- amorphous InGaZnO4 with a low mass density of 4.75 g cm⁻³, O vacancy (charge +1; the missing O was bonded to 2 In and 1 Ga; nearest metals In at 1.6 Å, Ga at 1.9 Å, Zn at 2.5 Å, In at 2.8 Å and Ga at 3.0 Å): DFT-r2SCAN (remark: not checked against measurements; a learned potential made the glass; this form is never the stable one in HSE06) standard deviation of the complete electron paramagnetic resonance line shape from hyperfine coupling to indium, gallium and hydrogen nuclei 192.7 mT, second-moment width √M2 of the full In, Ga and H ESR hyperfine envelope omitting the nucleus with the largest share of M2 18.5 mT, spin PR (fraction of the ~170-atom supercell) 0.056